β-Si3N4(0001) with 6.0 NH2 and 6.0 NH per nm², after 4.0 exchanges per nm² of NH2 for F, one impact of a neutral 25 eV Ar atom, incident along the normal, aimed at a point 0.1 Å from the highest Si atom, on a line that passes 0.54 Å from H 0.8 Å above the top and 0.95 Å from N at the top, slab at 0 K, at the moment of the greatest force on the projectile | RPBE on r²SCAN geometries (remark: not checked against measurements; one trajectory, not a mean) | potential energy (relative to the slab at rest and the projectile far away) 15.68 eV
amorphous SiO2 with 4.1 Si-CH3 per nm², one impact of a neutral 25 eV H atom, incident along the normal, on a line that passes 0.98 Å from H 1.2 Å above the top and 1.54 Å from H 1.4 Å above the top, slab at 0 K, at the moment of the greatest force on the projectile | r2SCAN (remark: not checked against measurements; one trajectory, not a mean; a learned potential made the glass) | potential energy (relative to the slab at rest and the projectile far away) 10.67 eV